MgBa₃S₃Cl₂(10-10) surface (#193) was studied in r2SCAN+rVV10, where its valence band maximum below the vacuum level equals 3.47 eV. NdNi2Ge2 (I4/mmm) was studied in DFT (r2SCAN), where its ρ_calc equals 8.10 g/cm³, its decomposition energy (negative if stable) equals -46 meV/atom and its N(EF) equals 0.66 per eV per atom. Within HSE (33% exact exchange) defect energies with mass action, ZnSe:Li ([Li] = 10^19.5 cm⁻³, growth temperature 1000 °C, anion share 1) (remark: in holes, at the solubility limit) is found to have a common logarithm of the doping limit per cubic centimetre of 18.57. Within DFT (r2SCAN), Ag₂Cs₂GeS₄ (#13) is found to have a ρ_calc of 4.21 g/cm³, a decomposition energy (negative if stable) of 36 meV/atom and an E_coh per atom of 3.31 eV/atom. RhIr2Te2Se4 (C2/m) was studied in DFT-PBEsol, where its mean atomic volume equals 20.2 Å³ per atom. Ir₂TbB₂ (#70) was studied in DFT (r2SCAN), where its ΔHf equals -0.85 eV/atom. Within r2SCAN+rVV10, the (0001) surface of Y2CuO2Cl3 (P3m1) is found to have a γ_surf of 0.13 J/m². SnCuSc (#216) was studied in B3LYP, where its ΔHf equals -0.58 eV/atom.